compound  space group  method  electronic DOS in a window of about ±0.2 eV centered on the Fermi energy [states/eV per atom]
In3B2SbAs4  Imm2  TM  0.129